Crystal & Space group & Case & Functional & Remark & Specific surface energy [J m-2] & observed \\
\hline
Ru$_{3}$Ni(1 1 0) slab & #36 & t$_{film}$ = 13.5 Å & MACE-MPA-0 (machine-learned potential) & - & 2.94 & - \\
fcc platinum(1 1 0) slab & - & t$_{film}$ = 20.8 Å & DFT (PBEsol) & - & 2.32 & Pt (Fm-3m): mean surface energy 2.28 J/m² (at the melting point) \\
Nb$_{2}$GeS(0 1 0) slab & #44 & t$_{film}$ = 3.5 Å & PET-OMat-S (machine-learned potential) & - & 1.66 & - \\
ZrTi2N3 & Immm & (010) surface, 8.8 Å film & rev-vdW-DF2 & - & 1.66 & - \\
Pt2GeSi & Pmn21 & (010) surface, 11.6 Å film & DFT (PBE) & - & 1.13 & - \\
LiSbTe$_{2}$(10$\bar{1}$0) slab & #164 & t$_{film}$ = 14.8 Å & DFT (PBE) & doubtful: it includes the strain energy of another functional's geometry & 0.24 & - \\
LaNiSi$_{2}$(0 0 1) slab & #63 & t$_{film}$ = 4.1 Å & PET-OMat-S (machine-learned potential) & - & 1.26 & - \\
lautite (CuAsS) & - & (1 0 0)-oriented surface, t$_{film}$ = 5.6 Å & BLYP & doubtful: it includes the strain energy of another functional's geometry & 0.23 & - \\
IrCuAl$_{4}$(1 0 0) slab & #97 & t$_{film}$ = 9.1 Å & DFT (PBE) & - & 1.44 & - \\
GeSi$_{4}$C(11$\bar{2}$0) slab & #156 & t$_{film}$ = 7.2 Å & DFT (LDA) & doubtful: it includes the strain energy of another functional's geometry & 1.06 & - \\
CaZnO$_{2}$(11$\bar{2}$0) slab & #166 & t$_{film}$ = 6.4 Å & BLYP+D3 & doubtful: it includes the strain energy of another functional's geometry & 1.78 & - \\
MgAl$_{4}$(0 1 0) slab & #2 & t$_{film}$ = 9.4 Å & DFT (LDA) & doubtful: it includes the strain energy of another functional's geometry & 1.06 & - \\